crystal	case	functional	phonon-limited resistivity at 300 K along the most conductive direction (r2SCAN, with any spin-orbit correction) [μΩ cm]	resistivity anisotropy ρ_max/ρ_min (r2SCAN, with any spin-orbit correction)	phonon-limited resistivity at 77 K from the Ziman formula (r2SCAN, including any spin-orbit correction) [μΩ cm]	relative increase in electron-phonon resistivity with temperature at 300 K in r²SCAN (spin-orbit correction included, if any) [% per K]	electron momentum relaxation time at 300 K (Drude model) [fs]	unscreened plasma frequency ω_p from the r²SCAN functional [eV]	measured
C54 titanium disilicide	spin-orbit: if heavy	r2SCAN	10.33	1.13	0.73	0.424	15.5	5.32	plasma energy 4.2 eV (optical)